compound  system  functional  remark  migration barrier (within the (0 0 1) plane) [eV]
GaN  Ti interstitial migration, +2 charge state, unpaired electrons: 2  DFT-HSE06  If the spin changes on the way, to 0 unpaired electrons, the barrier in r2SCAN could be as low as 1.26 eV; If the spin changes on the way, to 0 unpaired electrons, the barrier in HSE06 could be as low as 1.52 eV; this method missed its lab check  2.09